Computed values

AlIn$_{2}$Te$_{4}$ (space group I$\bar{4}$2m, no. 121), (101) face, 11.3 Å film; PBEsol; average nearest-neighbor distance: 2.672 Å; z$_{max}$ − z$_{min}$ of the slab's atomic positions: 9.814 Å; separation of the closest pair of atoms: 2.550 Å
CuRh$_{4}$ (space group I4/m, no. 87), (110) face, 12.6 Å film; r2SCAN; average nearest-neighbor distance: 2.577 Å; z$_{max}$ − z$_{min}$ of the slab's atomic positions: 11.40 Å; separation of the closest pair of atoms: 2.514 Å
Al$_{5}$Ni$_{2}$Pt$_{2}$Rh (space group P4/mmm, no. 123), (110) face, 8.3 Å film; r2SCAN; average nearest-neighbor distance: 2.495 Å; z$_{max}$ − z$_{min}$ of the slab's atomic positions: 6.471 Å; separation of the closest pair of atoms: 2.378 Å
TiNb5 (space group Cmmm), (100) surface, 6.9 Å film; r2SCAN; average nearest-neighbor distance: 2.779 Å; z$_{max}$ − z$_{min}$ of the slab's atomic positions: 4.576 Å; separation of the closest pair of atoms: 2.711 Å
Ru4FeGa5 (space group P4/mmm), (101) surface, 11.7 Å film; PBEsol; average nearest-neighbor distance: 2.502 Å; z$_{max}$ − z$_{min}$ of the slab's atomic positions: 10.80 Å; separation of the closest pair of atoms: 2.428 Å
KCsS (space group P4/nmm, no. 129), (100) face, 10.1 Å film; HSE06; average nearest-neighbor distance: 3.166 Å; z$_{max}$ − z$_{min}$ of the slab's atomic positions: 8.112 Å; separation of the closest pair of atoms: 3.038 Å
InCo$_{2}$Y (space group Pmma, no. 51), (001) face, 21.2 Å film; PBEsol; average nearest-neighbor distance: 2.523 Å; z$_{max}$ − z$_{min}$ of the slab's atomic positions: 18.93 Å; separation of the closest pair of atoms: 2.395 Å
BiCa$_{2}$F (space group P2$_{1}$/c, no. 14), (001) face, 13.8 Å film; HSE06; average nearest-neighbor distance: 2.495 Å; z$_{max}$ − z$_{min}$ of the slab's atomic positions: 12.20 Å; separation of the closest pair of atoms: 2.146 Å